{"compound": "amorphous gallium zinc oxide with an atomic Ga:Zn ratio of 5:1", "system": "O atom (bonded to 1 Ga and 3 Zn; 2.62 Å from the defect) at an O vacancy (charge +2; the missing O was bonded to 2 Ga and 2 Zn; nearest metals Ga at 2.2 Å, Ga at 2.4 Å, Zn at 2.5 Å, Zn at 2.7 Å and Ga at 3.0 Å)", "method": "HSE06 on r2SCAN geometries", "remark": "such values missed their lab check; a learned potential made the glass; includes a lasting rearrangement of the glass", "C_Q(¹⁷O) [MHz]": 2.46}